Simulation summary

Within DFT (PBEsol), CdPbF4 (space group #12) (using the PbCuF4 cell parameters) is found to have a vt (polycrystal) of 1.584 km s⁻¹ and a ΘD (elastic) of 214.3 K. Cd4Fe5Mn (space group #123) was studied in DFT (PBEsol) (remark: doubtful), where its vt (polycrystal) equals 2.648 km s⁻¹ and its ΘD (elastic) equals 364.3 K. Ni3CoTaZr (space group #9) was studied in SevenNet-0 (machine-learned potential), where its vt (polycrystal) equals 2.207 km s⁻¹ and its ΘD (elastic) equals 312.7 K. W2IrRh3Al2 (space group Cmcm) was studied in PET-OMAD-S (machine-learned potential), where its vt (polycrystal) equals 3.129 km s⁻¹ and its ΘD (elastic) equals 431.6 K. SnHgCuAgSe4 (space group #39) was studied in SevenNet-0 (machine-learned potential), where its vt (polycrystal) equals 1.141 km s⁻¹ and its ΘD (elastic) equals 127.5 K. Sr4SeTe3 (space group Cmmm) was studied in DFT (r2SCAN), where its vt (polycrystal) equals 2.263 km s⁻¹ and its ΘD (elastic) equals 226.0 K. CuRuCaSi2 (space group #5) was studied in MACE-MPA-0 (machine-learned potential), where its vt (polycrystal) equals 3.150 km s⁻¹ and its ΘD (elastic) equals 407.2 K. SnNi4 (space group #166) was studied in DFT (r2SCAN), where its vt (polycrystal) equals 2.237 km s⁻¹ and its ΘD (elastic) equals 317.6 K. SbInO3 (space group #62) was studied in DFT (r2SCAN), where its vt (polycrystal) equals 2.891 km s⁻¹ and its ΘD (elastic) equals 403.8 K. Pd5VSi (space group #123) (using the TiPd5Si cell parameters) was studied in DFT (r2SCAN), where its vt (polycrystal) equals 2.770 km s⁻¹ and its ΘD (elastic) equals 374.8 K. GaHgTiMg (space group #47) was studied in DFT (r2SCAN), where its vt (polycrystal) equals 2.497 km s⁻¹ and its ΘD (elastic) equals 317.5 K. AlZnIr2 (space group #131) was studied in MACE-MPA-0 (machine-learned potential), where its vt (polycrystal) equals 2.768 km s⁻¹ and its ΘD (elastic) equals 384.1 K. BiPd4InSb2 (space group #9) was studied in PET-OMat-S (machine-learned potential), where its vt (polycrystal) equals 1.565 km s⁻¹ and its ΘD (elastic) equals 189.4 K. PdSe2 (space group C2/c) was studied in HSE06+D3(BJ), where its vt (polycrystal) equals 2.317 km s⁻¹ and its ΘD (elastic) equals 284.2 K. La2AsSb (space group Fd-3m) was studied in PET-OMAD-S (machine-learned potential), where its vt (polycrystal) equals 2.302 km s⁻¹ and its ΘD (elastic) equals 242.5 K. Within DFT (r2SCAN), AuEuP (space group #119) is found to have a vt (polycrystal) of 1.931 km s⁻¹ and a ΘD (elastic) of 228.5 K. Within DFT (r2SCAN), Sn2FeSrGe (space group #107) is found to have a vt (polycrystal) of 1.931 km s⁻¹ and a ΘD (elastic) of 223.8 K. Within HSE03, ReV (space group #74) is found to have a vt (polycrystal) of 3.368 km s⁻¹ and a ΘD (elastic) of 466.9 K. Within DFT (PBEsol), ScY2Ga2N5 (space group Imm2) is found to have a vt (polycrystal) of 2.680 km s⁻¹ and a ΘD (elastic) of 370.5 K. Within DFT (PBEsol), FrAg2CuTe2 (space group C2/m) is found to have a vt (polycrystal) of 1.079 km s⁻¹ and a ΘD (elastic) of 107.8 K. ZnCo2Sc3 (space group #123) was studied in DFT (r2SCAN), where its vt (polycrystal) equals 3.333 km s⁻¹ and its ΘD (elastic) equals 430.9 K. In4Ga2P3As3 (space group P3m1) was studied in DFT (r2SCAN), where its vt (polycrystal) equals 2.659 km s⁻¹ and its ΘD (elastic) equals 300.6 K. Within PET-OMat-S (machine-learned potential), Pb3HgTe4 (space group C2/c) (P1 order with 42% unlike pairs) is found to have a vt (polycrystal) of 1.275 km s⁻¹ and a ΘD (elastic) of 128.6 K. AlGa2N2P (space group #44) was studied in DFT (LDA), where its vt (polycrystal) equals 4.194 km s⁻¹ and its ΘD (elastic) equals 582.4 K.